Calculated properties

Calculations on As-site Se in GeAs2O4 [P21/c] (4e site (0.38, 0.14, -0.0)) with r2SCAN with HSE06 band edges yield a transition level above valence band (+1/-1) of 1.62 eV, a transition level below conduction band (+1/-1) of 2.36 eV, a transition level above valence band (-1/-3) of 1.88 eV and a transition level below conduction band (-1/-3) of 2.10 eV.

Calculations on Zr-site Al in CaZr2TeO8 [Cmmm] with r2SCAN with HSE06 band edges yield a unpaired electrons (charge +1) of 0.00, a unpaired electrons (charge 0) of 1 and a unpaired electrons (charge -1) of 0.00.